First-principles data

* monoclinic HfO2, (Sc_Hf + N_O) complex, charge +1, spin 1/2, on the O site with 3 Hf at a mean 2.08 Å, about C1 symmetry, nucleus: Hf with 6 O at 2.05 to 2.24 Å and 1 N at 2.22 Å, 2.22 Å from the atom with the most spin: PBEsol on HSE06 geometries (remark: the isotropic part lacks core polarization) isotropic hyperfine coupling constant of ¹⁷⁷Hf -15.8 MHz, ¹⁷⁷Hf anisotropic hyperfine parameter b (A∥ = a + 2b) -0.75 MHz